Computed values

compound; symmetry; system; method; remark; result
ScGe2BiSe5; P3m1; +1% biaxial strain in the (0001) plane; LDA; doubtful: the average over energy may be far from the value at the Fermi level itself, and can even change the other way; D(E) averaged from about 0.2 eV below to about 0.2 eV above EF 0.201 states/eV per atom
Si₄C; Cm; under biaxial strain of +1% in the (0001) plane, other dimensions fixed; r2SCAN+D3(BJ); -; D(E) averaged from about 0.2 eV below to about 0.2 eV above EF 0.079 states/eV per atom
bcc indium metal; -; ε_[111] = -1%, uniaxial; revPBE+SOC; -; "D(E) averaged from about 0.2 eV below to about 0.2 eV above EF 0.472 states/eV per atom; Fermi velocity averaged over the Fermi surface 14.42 10⁵ m/s"
AlWN₂; Imm2; -; PBEsol; -; "D(E) averaged from about 0.2 eV below to about 0.2 eV above EF 0.324 states/eV per atom; Fermi velocity averaged over the Fermi surface 3.827 10⁵ m/s"
Pb₂CuCdO₄; P4/mmm; P = 3 GPa; LDA+U; -; D(E) averaged from about 0.2 eV below to about 0.2 eV above EF 0.103 states/eV per atom
Ni3Sn4; C2/m; -0.5% uniaxial strain along [001]; PBEsol; -; "D(E) averaged from about 0.2 eV below to about 0.2 eV above EF 0.408 states/eV per atom; energy relative to the unstrained structure 0.197 meV per atom; uniaxial stress (+ tensile, − compressive) -0.685 GPa"
Hf₂Zr₃CN₄; I4mm; ε_[110] = +2%, uniaxial; PBE; -; "D(E) averaged from about 0.2 eV below to about 0.2 eV above EF 0.310 states/eV per atom; energy relative to the unstrained structure 6.686 meV per atom; uniaxial stress (+ tensile, − compressive) 8.689 GPa"
MgSn2ZnO4; Pmmm; -; PBE; doubtful: it relaxed to a cell whose proportions differ from the given one's by over 8%; D(E) averaged from about 0.2 eV below to about 0.2 eV above EF 0.274 states/eV per atom
CoNiAl₂; P4/mmm; P = 6 GPa; rSCAN; -; "D(E) averaged from about 0.2 eV below to about 0.2 eV above EF 0.478 states/eV per atom; Fermi velocity averaged over the Fermi surface 4.242 10⁵ m/s"
MoCu; P4/nmm; lattice fixed to that of TiCu; SCAN; -; "D(E) averaged from about 0.2 eV below to about 0.2 eV above EF 0.571 states/eV per atom; Fermi velocity averaged over the Fermi surface 4.133 10⁵ m/s"
Mo2CoNi; Pmmm; -; PBEsol; -; "D(E) averaged from about 0.2 eV below to about 0.2 eV above EF 0.836 states/eV per atom; Fermi velocity averaged over the Fermi surface 3.287 10⁵ m/s"
Mo₂CoNiSi₂; R3̄m; -; PBE; -; D(E) averaged from about 0.2 eV below to about 0.2 eV above EF 0.660 states/eV per atom